Simulation summary

Mo thermal ALD on Mo(110) with a Mo(toluene)2–CH3CH(CH3)OH pulse sequence, doses: 10 Pa for 2 s then 100 Pa for 10 s, with 5 s purges by a mean-field microkinetic model on optB88-vdW//rev-vdW-DF2 (worse than guessing on published processes) (remark: this model missed its lab check; the model has no sink for the precursor's carbon, so any that stays limits growth; no growth of Mo, with solid C favoured; that may be false, as this functional puts deposition too far uphill) => net areal density of Mo atoms added per cycle at 200 °C 0.00 atoms/nm², net areal density of Mo atoms added per cycle at 300 °C 0.00 atoms/nm², net areal density of Mo atoms added per cycle at 400 °C 0.00 atoms/nm²